Calculated properties

HSE06 on r2SCAN geometries gives an H that isn't a hydroxyl's at an O vacancy holding one H (charge 0; with one electron trapped on metals) in amorphous InGaZnO4 of low density (5.53 g/cm³) (remark: not checked against measurements; a learned potential made the glass; such forms are almost never the stable ones; some sites may ionize in a larger cell) an average isotropic ¹H hyperfine coupling constant over 16 sites of 47 MHz, a lowest ¹H A_iso among 16 sites of 4 MHz, an A_iso(¹H) (maximum of 16 sites) of 190 MHz, a ¹H isotropic HFCC std. dev. (1σ, 16 sites) of 47 MHz, an isotropic ¹H hyperfine coupling (mean over the 3 sites where it's bonded to 1 Ga) of 15 MHz and an isotropic ¹H hyperfine coupling (mean over the 5 sites where it's bonded to 1 In and 1 Ga) of 32 MHz.
harmonic transition-state theory on RPBE//rev-vdW-DF2 gives the reaction AlH3(N(CH3)3)* → AlH3* + N(CH3)3* on Al-terminated θ-CuAl2(001) a log10 of the forward rate constant in s⁻¹ at 200 °C of 6.7, a log10 of the forward rate constant in s⁻¹ at 300 °C of 7.9, a log10 of the forward rate constant in s⁻¹ at 400 °C of 8.8, a log10(k_rev/s⁻¹) at 300 °C, per site at unit coverages of 10.7 and a log10 γ at 300 °C, γ = reaction probability per gas-surface collision of -1.3.
r2SCAN on r2SCAN+rVV10 geometries predicts that a vacuum-separated ZrO2 (110) slab containing 4 cation planes and constructed from the tetragonal structure (space group P42/nmc) (indexed on a 3.6 × 3.6 × 5.2 Å cell, with 2 × (O replaced by 2 F) on each face per 26 Å² cell) (remark: not checked against measurements; the film left that phase as it relaxed, and what it became depends on the search) has an excess energy normalised to surface area, averaged over both sides, taking the crystal and free HF and H2O at 0 K as zero of -1.618 J/m2, an E_form referenced to monoclinic P21/c bulk and free molecular HF and H2O at 0 K of -588.2 meV per cation and a size of the vacuum-level shift from one face to the other of 0.00 eV.
DD-r2SCAN gives Te on Si's site in diamond cubic Si (Fd-3m) (net spin 0 μB at charge +2 and 1 μB at charge +1) (remark: such values missed their lab check) a photoluminescence linewidth at 0 K for recombination of a conduction-band electron with the defect in charge state +2 of 0.08 eV and an emission FWHM at 0 K for hole capture in charge state +1 of 0.08 eV.
DFT (r2SCAN) gives antisite Al on the As sublattice in zincblende aluminum arsenide (F-43m) (in its lowest form at each charge) (remark: not checked against measurements) a relaxation volume in charge state 0 of 9.7 Å3, a minimum dE_f/dε over defect orientations for biaxial tensile strain in the (001) plane, charge state 0 of -79 meV/%, an upper bound over defect orientations of the formation energy change per unit tensile biaxial strain in the (001) plane, defect charge 0 of -33 meV/%, a minimum ∂E_form/∂ε over orientations, uniaxial tension along [110] with lateral relaxation, charge state 0 of -39 meV/% and a strain derivative of the defect formation energy for uniaxial stress along [110] (tensile strain positive), charge state 0, maximum over defect orientations of -16 meV/%.
HSE06 on r2SCAN+rVV10 geometries predicts that vacancy-compensated antipolar Pbca-ZrO2 (6.25 cation% Gd, 3.12 cation% Ti, 1.56% of O sites vacant) (stress-free, one quasi-random Zr29Gd2TiO63 cell) (remark: not checked against measurements) has an energy referenced to the polar Pca21 structure of -4.2 meV per formula unit.
hybrid DFT (HSE06) gives Hf migration by the interstitial mechanism in α-quartz SiO2 (P3221) (path: the lowest for long-range travel along one line, charge +4) (remark: depends on the cell's size; not checked against measurements) a diffusion barrier of 0.98 eV.
DFT (PBEsol) gives anatase-structured TiO2 ((101) film at +3% biaxial strain, space group C2/m, the ideal anatase cell's axes) (remark: the same calculation in r2SCAN+rVV10 missed its lab check; r2SCAN+rVV10 missed a lab check of how strain shifts anatase's soft mode) a soft-mode frequency ωs in the a direction of 268 cm^-1, a soft-mode frequency along the b axis of 133 cm^-1, a frequency of the soft mode polarized along c of 309 cm^-1, a ratio of the soft-mode dielectric strength to the ionic permittivity along a of 0.74, a soft-mode fraction of the ionic dielectric tensor component ε_ion,bb of 0.97 and a relative weight of the soft mode in the phonon part of the permittivity (E ∥ c) of 0.96.
LAK on r2SCAN geometries gives an O atom (bonded to 2 In and 1 Ga; 3.27 Å from the defect) at an O vacancy (charge 0; the missing O was bonded to 3 In and 1 Zn; nearest metals In at 1.7 Å, In at 1.8 Å, In at 2.7 Å, Zn at 2.7 Å and In at 3.6 Å) in amorphous In-Ga-Zn oxide (In:Ga:Zn = 5:1:3) (remark: such values missed their lab check; a learned potential made the glass) a C_Q(¹⁷O) of 3.31 MHz.
PBEsol at r2SCAN's lattice gives Si on Al's site in α-Al2O3 (R-3c) (charge +1, C3 symmetry) a ⟨d(Si–O)⟩ over 3 O neighbors of the defect Si of 1.771 Å.
B2GP-PLYP-D3(BJ)//ωB97X-D3(BJ) gives the gas-phase ion-pair formation e⁻ + SiHF2Cl → SiF2Cl⁺ + H⁻ + e⁻ (remark: not checked against measurements) a thermodynamic threshold (T = 0 K) of 12.08 eV.
ωB97M-V//ωB97X-D3(BJ) gives the gas-phase dissociation PtMe3⁻ → PtMe2⁻ + CH3 (remark: not checked against measurements) a fragmentation energy at 0 K of 2.35 eV.
PBE0-D3(BJ)//ωB97X-D3(BJ) predicts that the gas-phase oxidative addition Ir(C2H4)Cp + H2O → IrH(C2H4)Cp(OH) (remark: the same calculation in ωB97M-V missed its lab check on activation energies) has an enthalpy of activation at 298 K (singlet pathway, from separated reactants) of 2.2 kJ/mol.
B2GP-PLYP-D3(BJ)//ωB97X-D3(BJ) gives the gas-phase dissociation SiMe(NH2)2 → Si(NH2)2 + CH3 (remark: not checked against measurements) a 0 K bond dissociation energy of 1.62 eV.
scalar-relativistic MP2 predicts that a single gas-phase pair of neutral Nb and Ag atoms (lowest electronic state found, relative to the separate atoms) (remark: not checked against measurements) has a potential energy of interaction with the atoms 1.6 Å apart of 13.53 eV, a potential energy of interaction with the atoms 1.8 Å apart of 4.975 eV, a potential energy of interaction with the atoms 2 Å apart of 1.292 eV, a potential energy of interaction with the atoms 2.2 Å apart of -0.516 eV and a potential energy of interaction with the atoms 2.4 Å apart of -1.289 eV.
B2GP-PLYP-D3(BJ)//ωB97X-D3(BJ) predicts that the gas-phase dissociation InMe3(C2H4) → InMe2(C2H4) + CH3 (remark: not checked against measurements) has a 0 K bond dissociation energy of 2.65 eV.
DFT (r2SCAN) predicts that an In atom (bonded to 5 O; 2.01 Å from the defect) at an O vacancy (charge +2; the missing O was bonded to 4 In; nearest metals In at 2.0 Å, In at 2.2 Å, In at 2.5 Å, Ga at 3.2 Å and In at 3.5 Å) in amorphous In-Ga oxide (In:Ga = 1:2) (remark: such values missed their lab check, which had only other elements; a learned potential made the glass; includes a lasting rearrangement of the glass) has a QCC C_Q for In-115 of -174 MHz and a quadrupolar asymmetry of 0.03.
harmonic transition-state theory on r2SCAN+rVV10//rev-vdW-DF2 predicts that H2O(ads) → OH(ads) + H(ads) on Mo(110) at a Br precoverage of 6.2 nm⁻² (1.12 nm² cell) (remark: the same calculation in rev-vdW-DF2 missed its lab check on clean surfaces' barriers) has a log10 of the forward rate constant in s⁻¹ at 200 °C of 7.9, a log10 of the forward rate constant in s⁻¹ at 300 °C of 8.7, a log10 of the forward rate constant in s⁻¹ at 400 °C of 9.3 and a log10(k_rev/s⁻¹) at 300 °C, per site at unit coverages of -2.5.
DFT (r2SCAN) predicts that zincblende boron arsenide has a d(As–B) for the 4 closest B atoms of 2.07 Å and a radial force constant kr between As and each of its 4 nearest B neighbours of 8.2 eV/Å².
ωB97M-V/SMD//B3LYP-D4 with 12 explicit outer waters plus a DLPNO-CCSD(T) correction found without them predicts that [Sn(OH)6]²⁻ + C2H4O2 ⇌ [Sn(C2H3O2)(OH)5]²⁻ + H2O in water (ligand, in any protonation state: acetate) (remark: not checked against measurements, and ωB97M-V/SMD's mean absolute error on binding constants is 1.8 log units) has a log K at 25 °C of 5.4.
CCSD(T)//ωB97X-D3(BJ) predicts that the appearance of H⁺ from gaseous SnH3Cl under electron impact (co-products: SnH2Cl + 2 e⁻) (remark: not checked against measurements) has a thermodynamic threshold (T = 0 K) of 16.77 eV.
ωB97M-V/SMD//B3LYP-D4 gives silicon–bromine bond scission in SiH3-Br on reaction with HF2⁻ under aqueous conditions (3 further explicit waters, etchant at 1 mol/L, associative path) (remark: this method missed its lab check; no saddle was found, so a constrained structure stands in for it; in ωB97M-V/SMD it lies below a neighboring minimum, so is no barrier from that side) a Gibbs free energy of the first transition state (Si-F bond formation) relative to the separated reactants at 25 °C of 23.9 kJ/mol.
r2SCAN+rVV10 predicts that a 180° domain wall on the (010) plane of Pca2_1 Hf0.5Zr0.5O2 (with the tetragonal pattern reversed and the polar layers shifted by half a cell, cations ordered in planes that alternate along c, at +2% biaxial strain across the polar axis) has a ⟨d(Hf)⟩ in the domain interior of 2.164 Å, a ⟨d(Zr)⟩ in the domain interior of 2.180 Å, a d_mean(Hf) at the domain wall of 2.166 Å, a d_mean(Zr) at the domain wall of 2.181 Å, a mean Hf bond length at the transition state for domain-wall motion of 2.185 Å and a mean Zr bond length at the transition state for domain-wall motion of 2.166 Å.
optB88-vdW//rev-vdW-DF2 gives splitting of CH3OH* into co-products CH3* and OH* on the (10-15) face of ruthenium (remark: not checked against measurements) a reaction energy for separately adsorbed reactants and products of -1.31 eV.